Simulation summary

Q: What does DFT (PBEsol) give for the (100) surface of anatase HfO2 in I41/amd (7.9 Å film)?
A: The nearest-neighbor distance averaged over all atoms is 1.980 angstrom, the slab thickness between the outermost nuclei is 6.195 angstrom and the minimum interatomic distance is 1.926 angstrom.

Q: What does DFT (PBEsol) give for the (11-20) face of AlGa4P2As3 in R3m (5.9 Å thick)?
A: The nearest-neighbor distance averaged over all atoms is 2.383 angstrom, the slab thickness between the outermost nuclei is 4.518 angstrom and the minimum interatomic distance is 2.322 angstrom.

Q: What does DFT (PBEsol) give for the (100) face of ordered Ge0.5Si0.5O2 in Cmmm (12.1 Å thick)?
A: The nearest-neighbor distance averaged over all atoms is 1.772 angstrom, the slab thickness between the outermost nuclei is 11.75 angstrom and the minimum interatomic distance is 1.689 angstrom.

Q: What does DFT (PBEsol) give for the (10-10) surface of ZrN in P63/mmc (8.2 Å film)?
A: The nearest-neighbor distance averaged over all atoms is 2.232 angstrom, the slab thickness between the outermost nuclei is 6.706 angstrom and the minimum interatomic distance is 2.170 angstrom.

Task: estimate the DFT (PBEsol) result for the (110) surface of galena (PbS) in Fm-3m (6.3 Å film).
Answer: nearest-neighbor distance averaged over all atoms 2.861 angstrom, slab thickness between the outermost nuclei 3.925 angstrom and minimum interatomic distance 2.860 angstrom

Q: What does r2SCAN meta-GGA give for the (11-20) face of ScBC in P6_3/mmc (4.4 Å thick)?
A: The nearest-neighbor distance averaged over all atoms is 1.880 angstrom, the slab thickness between the outermost nuclei is 3.374 angstrom and the minimum interatomic distance is 1.557 angstrom.

Task: estimate the DFT (PBEsol) result for the (11-20) face of NbTaN in P3m1 (7.7 Å thick).
Answer: nearest-neighbor distance averaged over all atoms 2.084 angstrom, slab thickness between the outermost nuclei 6.180 angstrom and minimum interatomic distance 2.011 angstrom

Task: estimate the DFT (PBE) result for the (111) face of L12 PtFe3 in Pm-3m (4.3 Å thick).
Answer: nearest-neighbor distance averaged over all atoms 2.601 angstrom, slab thickness between the outermost nuclei 2.142 angstrom and minimum interatomic distance 2.588 angstrom

Task: estimate the DFT (PBEsol) result for the (111) face of K2PtCl6-type TiRb2Cl6 (5.7 Å thick).
Answer: nearest-neighbor distance averaged over all atoms 2.564 angstrom, slab thickness between the outermost nuclei 2.713 angstrom and minimum interatomic distance 2.343 angstrom

Q: What does DFT (PBE) give for the (010) face of SnInAg in Cm (4.3 Å thick)?
A: The nearest-neighbor distance averaged over all atoms is 2.953 angstrom, the slab thickness between the outermost nuclei is 3.834 angstrom and the minimum interatomic distance is 2.919 angstrom.

Task: estimate the DFT (PBEsol) result for the (11-20) surface of Zn5S3Se2 in R3m (7.7 Å film).
Answer: nearest-neighbor distance averaged over all atoms 2.293 angstrom, slab thickness between the outermost nuclei 6.345 angstrom and minimum interatomic distance 2.240 angstrom

Q: What does DFT (PBE) give for the (100) surface of Cs2Se3 in Cmc21 (4.1 Å film)?
A: The nearest-neighbor distance averaged over all atoms is 2.814 angstrom, the slab thickness between the outermost nuclei is 3.800 angstrom and the minimum interatomic distance is 2.382 angstrom.

Q: What does DFT-LDA give for the (10-10) face of NbSiC2 in P6_3mc (13.8 Å thick)?
A: The nearest-neighbor distance averaged over all atoms is 1.908 angstrom, the slab thickness between the outermost nuclei is 12.69 angstrom and the minimum interatomic distance is 1.827 angstrom.

Q: What does DFT (PBE) give for the (0001) surface of Tl in P63/mmc (8.3 Å film)?
A: The nearest-neighbor distance averaged over all atoms is 3.481 angstrom, the slab thickness between the outermost nuclei is 5.569 angstrom and the minimum interatomic distance is 3.481 angstrom.

Q: What does DFT (PBEsol) give for the (110) surface of chalcopyrite CuInS2 in I-42d (5.8 Å film)?
A: The nearest-neighbor distance averaged over all atoms is 2.273 angstrom, the slab thickness between the outermost nuclei is 4.215 angstrom and the minimum interatomic distance is 2.195 angstrom.

Task: estimate the r2SCAN+D3(BJ) result for a 2D sheet of ordered PtS0.5Se1.5 in P2/m (thickness of 2 layers).
Answer: nearest-neighbor distance averaged over all atoms 2.456 angstrom, out-of-plane distance between the outermost atoms 8.248 angstrom and average interlayer distance d 5.396 angstrom

Task: estimate the DFT (PBEsol) result for the (100) face of NiPdSi2 in Pmn2_1 (11.9 Å thick).
Answer: nearest-neighbor distance averaged over all atoms 2.301 angstrom, slab thickness between the outermost nuclei 10.05 angstrom and minimum interatomic distance 2.206 angstrom

Task: estimate the PBE+D3(BJ) result for a 2D sheet of 3R-MoSe2 (thickness of 3 layers).
Answer: nearest-neighbor distance averaged over all atoms 2.527 angstrom, out-of-plane distance between the outermost atoms 16.04 angstrom and average interlayer distance d 6.348 angstrom

Task: estimate the DFT (PBEsol) result for a (10-10)-oriented film of Ag (~10 Å thick, outermost Ag replaced by Cu).
Answer: nearest-neighbor distance averaged over all atoms 2.692 angstrom, out-of-plane distance between the outermost atoms 7.476 angstrom and first-neighbor distance from a substitutional site to the film's host atoms 2.577 angstrom

Q: What does r2SCAN meta-GGA give for the (111) face of γ′-Ni3Ti (4.1 Å thick)?
A: The nearest-neighbor distance averaged over all atoms is 2.409 angstrom, the slab thickness between the outermost nuclei is 1.973 angstrom and the minimum interatomic distance is 2.409 angstrom.

Task: estimate the DFT (PBE) result for the (110) face of IrRu in P4/mmm (7.7 Å thick).
Answer: nearest-neighbor distance averaged over all atoms 2.606 angstrom, slab thickness between the outermost nuclei 5.599 angstrom and minimum interatomic distance 2.598 angstrom

Q: What does PBE+D3(BJ) give for a 2D sheet of 3R-TaSe2 (1 monolayer)?
A: The nearest-neighbor distance averaged over all atoms is 2.602 angstrom, the out-of-plane distance between the outermost atoms is 3.364 angstrom and the lattice parameter along the a axis is 3.438 angstrom.

Q: What does DFT (PBEsol) give for the (010) face of Si2GeN4 in P2_1/m (7.4 Å thick)?
A: The nearest-neighbor distance averaged over all atoms is 1.708 angstrom, the slab thickness between the outermost nuclei is 6.518 angstrom and the minimum interatomic distance is 1.610 angstrom.

Q: What does DFT (PBE) give for the (001) face of rock-salt KI (18.0 Å thick)?
A: The nearest-neighbor distance averaged over all atoms is 3.568 angstrom, the slab thickness between the outermost nuclei is 14.46 angstrom and the minimum interatomic distance is 3.530 angstrom.

Q: What does DFT (PBEsol) give for the (100) surface of TiO2(B) in C2/m (17.5 Å film)?
A: The nearest-neighbor distance averaged over all atoms is 1.843 angstrom, the slab thickness between the outermost nuclei is 15.92 angstrom and the minimum interatomic distance is 1.731 angstrom.

Task: estimate the DFT (PBE) result for the (110) surface of B2 MgLa in Pm-3m (14.0 Å film).
Answer: nearest-neighbor distance averaged over all atoms 3.390 angstrom, slab thickness between the outermost nuclei 11.14 angstrom and minimum interatomic distance 3.347 angstrom

Q: What does DFT (PBEsol) give for the (010) surface of B33 ZrNi in Cmcm (14.8 Å film)?
A: The nearest-neighbor distance averaged over all atoms is 2.607 angstrom, the slab thickness between the outermost nuclei is 12.49 angstrom and the minimum interatomic distance is 2.559 angstrom.

Task: estimate the PBE+D3(BJ) result for a sheet of HfSnTe3S in Pm (1 layer).
Answer: nearest-neighbor distance averaged over all atoms 2.752 angstrom, out-of-plane distance between the outermost atoms 3.577 angstrom, lattice parameter along the a axis 3.824 angstrom and b-axis lattice constant 7.055 angstrom

Task: estimate the DFT (PBE) result for the (110) surface of MgLaHg2 in Fm-3m (5.3 Å film).
Answer: nearest-neighbor distance averaged over all atoms 3.167 angstrom, slab thickness between the outermost nuclei 3.247 angstrom and minimum interatomic distance 3.133 angstrom

Q: What does DFT (PBEsol) give for the (11-20) surface of AgAuIn2O4 in P-6m2 (8.2 Å film)?
A: The nearest-neighbor distance averaged over all atoms is 2.055 angstrom, the slab thickness between the outermost nuclei is 6.628 angstrom and the minimum interatomic distance is 2.008 angstrom.

Q: What does DFT-LDA give for the (11-20) face of MoTiN2 in P-3m1 (9.9 Å thick)?
A: The nearest-neighbor distance averaged over all atoms is 2.059 angstrom, the slab thickness between the outermost nuclei is 8.322 angstrom and the minimum interatomic distance is 1.998 angstrom.

Task: estimate the DFT (PBE) result for the (100) face of CuCoGe2 in Pmn2_1 (3.5 Å thick).
Answer: nearest-neighbor distance averaged over all atoms 2.390 angstrom, slab thickness between the outermost nuclei 2.599 angstrom and minimum interatomic distance 2.390 angstrom